DFT results

crystal; space group; case; method; result; measured
Ir₅Ni₃; I4̄m2; -2.4% biaxial strain in the (001) plane, other dimensions held; TM; theoretical Eg 0.00 eV; -
Bi₄Ge₃O₁₂ (bismuth germanate); I4/mmm; +3% uniaxial strain along [110]; r²SCAN+D3(BJ); ⟨ε⊥⟩ -1.010 %; -
Ca₃As₂ (calcium arsenide); P6₃/mmc; -; DSH; "onset of the high-absorption region (α ≥ 10/μm) 3.191 eV; spectral reflectance at 589 nm 19.46 %; refractive index at 589 nm 2.579; absorption index k at 589 nm 0.000; refractive index at 193 nm 1.604; absorption index k at 193 nm 1.877"; -
Xe (xenon); Fm3̄m; -; HSE06+D3; "theoretical minimum direct energy gap 7.383 eV; median optical excitation energy 11.57 eV"; Xe (fcc, Fm-3m): band gap 9.3 eV